DFT results

WSe2, recoiling W atom, 2H polytype, bonded to 6 Se, 150-atom cell at 0 K, at r2SCAN+rVV10's lattice, kicked about 3° off [10-10], 65° from pointing at a bonded neighbour, on a line that passes 1.5 Å from the W atom 2.9 Å ahead, one trajectory after a recoil of 29.7 eV | r2SCAN molecular dynamics | time of maximum potential energy: 153.3 fs | recoil atom displacement at peak potential energy: 2.76 Å | d_min(Se–Se) reached in the cell: 2.50 Å | shortest Se-W interatomic distance in the supercell during the trajectory: 2.06 Å | d_min(W–W) reached in the cell: 1.96 Å